DFT results

## RbLiSn$_{2}$O$_{3}$ in R$\bar{3}$c, #167
r2SCAN+rVV10 results
electron DOS mass: 3.00 m₀
lightest principal electron mass: 0.55 m₀
electron effective mass in the heaviest direction: 0.87 m₀
energy separation to the next conduction band at the CBM: 0.70 eV
density of states effective mass of holes m$_{dh}$: 0.47 m₀
effective hole mass m$_{h}$* along the direction of smallest mass: 0.35 m₀